We ran r2SCAN on LaRhAs in I41md and found that its softest optical mode frequency at q = 0 (negative if unstable) is 64.41 cm⁻¹.
We ran PET-OMAD-S+D3(BJ) (machine-learned potential) on orthorhombic Al4P2AsSb in Pmm2 and found that its softest optical mode frequency at q = 0 (negative if unstable) is 66.71 cm⁻¹, its orientation-averaged phonon thermal conductivity at 300 K is 26.78 W/m-K and its isotopically pure lattice thermal conductivity κ_pure at 300 K, averaged over x, y and z is 27.11 W/m-K.
When cubic PdNb3 in Pm-3n is calculated with optPBE-vdW, the E_form is -0.15 eV atom⁻¹.
When monoclinic NaK2RbCl4 in P2/m is calculated with HSE06, the volume is 31.0 Å³ per atom.
We ran optB88-vdW on tetragonal PtNiCa2N in P4/mmm and found that its E_form is -0.90 eV atom⁻¹.
We ran r2SCAN on orthorhombic CuTa5 in Cmmm and found that its mass density is 15.67 g/cm3, its mean nearest-neighbour distance is 2.779 Å, its lattice constant a is 4.481 Å, its unit-cell parameter b is 10.23 Å, its c-axis length is 4.479 Å and its d_avg (Ta site to first-shell neighbours) is 2.954 Å.
We ran LDA on Ac2SH4 in R-3m (remark: without LO-TO splitting) and found that its highest phonon wavenumber at q = 0 (without LO–TO splitting) is 1133 cm⁻¹.
When CaCd2Sb2 in P-3m1 is calculated with PBEsol, the bulk modulus is 45 GPa.
We ran r2SCAN on Cs2KMoCl6 in Fm-3m and found that its magnetic moment per atom is 0.30 μ_B/atom.
When rhombohedral AlInN2 in R-3m (at 2.5 GPa) is calculated with r2SCAN, the lattice constant a is 3.064 Å, the c-axis length is 15.23 Å, the mass density is 6.827 g/cm3, the mean nearest-neighbour distance is 2.133 Å, the smallest first-neighbour distance of nitrogen is 2.083 Å and the longest N bond length in the first coordination shell is 2.281 Å.
We ran LAK on tetragonal SnSrBa2O in P4/mmm and found that its E_form is -1.56 eV atom⁻¹.
When tetragonal CaSe2 in I4/mcm is calculated with r2SCAN, the volume is 24.7 Å³ per atom.